Crystal & Symmetry & Case & Theory & Remark & Result \\
\hline
hexagonal TiNbAl & P6_3/mmc & (10-10) face, slab thickness = 7.9 Å & SCAN+rVV10 & doubtful & D(E) averaged from about 0.2 eV below to about 0.2 eV above E_F 0.937 states/eV per atom \\
trigonal Mg6IrPd2 & P-3m1 & - & SCAN+rVV10 & - & D(E) averaged from about 0.2 eV below to about 0.2 eV above E_F 0.326 states/eV per atom \\
tetragonal IrNi5Zn4 & P4/mmm & (110) face, slab thickness = 7.4 Å & HSE06 hybrid DFT & - & D(E) averaged from about 0.2 eV below to about 0.2 eV above E_F 0.397 states/eV per atom \\
tetragonal Mn2FeCo & I4/mmm & (100) face, slab thickness = 5.2 Å & r2SCAN meta-GGA & - & D(E) averaged from about 0.2 eV below to about 0.2 eV above E_F 1.135 states/eV per atom; degree of spin polarisation around E_F -53.69 %; maximum spin magnetic moment on a single atom 3.647 μB \\
BaPtGa2 & R-3m & (11-20) surface, 8.6 Å film & HSE06 hybrid DFT & - & D(E) averaged from about 0.2 eV below to about 0.2 eV above E_F 0.680 states/eV per atom \\
orthorhombic Ti5WRu6 & Immm & (001) face, slab thickness = 6.5 Å & HSE06 hybrid DFT & doubtful & D(E) averaged from about 0.2 eV below to about 0.2 eV above E_F 0.567 states/eV per atom \\
tetragonal LaPtPdGa2 & P4/nmm & (100) face, slab thickness = 6.5 Å & r2SCAN meta-GGA & - & D(E) averaged from about 0.2 eV below to about 0.2 eV above E_F 0.517 states/eV per atom \\
tetragonal VMo2B2 & P4/mbm & (101) face, slab thickness = 5.5 Å & HSE06 hybrid DFT & - & D(E) averaged from about 0.2 eV below to about 0.2 eV above E_F 0.318 states/eV per atom \\
orthorhombic ZrIrGa2 & Cmcm & (001) face, slab thickness = 12.8 Å & r2SCAN meta-GGA & doubtful & D(E) averaged from about 0.2 eV below to about 0.2 eV above E_F 0.276 states/eV per atom \\
tetragonal CaLaCo4Ge4 & P4/mmm & (101) face, slab thickness = 7.4 Å & r2SCAN meta-GGA & - & D(E) averaged from about 0.2 eV below to about 0.2 eV above E_F 0.592 states/eV per atom \\
rhombohedral BaIrGa2 & R-3m & - & DFT (PBEsol) & - & D(E) averaged from about 0.2 eV below to about 0.2 eV above E_F 0.705 states/eV per atom; mean Fermi velocity ⟨v_F⟩ 5.191 10⁵ m/s \\
V7Ru & I4/mmm & (100) surface, 8.4 Å film & HSE06 hybrid DFT & - & D(E) averaged from about 0.2 eV below to about 0.2 eV above E_F 0.772 states/eV per atom \\
Pd2NiGe4 & R-3m & (11-20) surface, 5.8 Å film & DFT (PBEsol) & doubtful & D(E) averaged from about 0.2 eV below to about 0.2 eV above E_F 0.461 states/eV per atom \\
Np2NSb & R-3m & (11-20) surface, 6.7 Å film & DFT (PBEsol) & - & D(E) averaged from about 0.2 eV below to about 0.2 eV above E_F 3.039 states/eV per atom; degree of spin polarisation around E_F 77.06 % \\
rhombohedral Ti3Nb2Al2 & R-3m & - & DFT-LDA & - & D(E) averaged from about 0.2 eV below to about 0.2 eV above E_F 1.219 states/eV per atom \\
bct elemental tin & I4/mmm & (001) face, slab thickness = 6.7 Å & optB86b-vdW & doubtful & D(E) averaged from about 0.2 eV below to about 0.2 eV above E_F 0.467 states/eV per atom \\
hexagonal BaNi2Si & P6_3/mmc & (11-20) face, slab thickness = 10.0 Å & DFT (PBEsol) & doubtful & D(E) averaged from about 0.2 eV below to about 0.2 eV above E_F 0.755 states/eV per atom \\
orthorhombic MoNiSi & Pnma & (100) face, slab thickness = 8.9 Å & DFT (PBEsol) & - & D(E) averaged from about 0.2 eV below to about 0.2 eV above E_F 0.616 states/eV per atom \\
monoclinic aluminium antimonide (AlSb) & Cm & (010) face, slab thickness = 9.6 Å & WC & - & D(E) averaged from about 0.2 eV below to about 0.2 eV above E_F 0.229 states/eV per atom \\
hexagonal YScCTe & P6_3mc & - & DFT (PBEsol) & - & D(E) averaged from about 0.2 eV below to about 0.2 eV above E_F 0.272 states/eV per atom \\
cubic neptunium dodecaboride (NpB12) & Fm-3m & (001) face, slab thickness = 3.7 Å & DFT-LDA & - & D(E) averaged from about 0.2 eV below to about 0.2 eV above E_F 0.753 states/eV per atom; degree of spin polarisation around E_F 40.16 %; maximum spin magnetic moment on a single atom 3.199 μB \\
tetragonal Zr2WGe2 & P4/mbm & (100) face, slab thickness = 13.6 Å & r²SCAN+SOC & - & D(E) averaged from about 0.2 eV below to about 0.2 eV above E_F 0.586 states/eV per atom \\
Nb6Mo & C2/m & (100) surface, 5.1 Å film & HSE06 hybrid DFT & - & D(E) averaged from about 0.2 eV below to about 0.2 eV above E_F 1.005 states/eV per atom \\
Pd2Al & Pnma & (001) surface, 7.8 Å film & HSE06 hybrid DFT & - & D(E) averaged from about 0.2 eV below to about 0.2 eV above E_F 0.261 states/eV per atom \\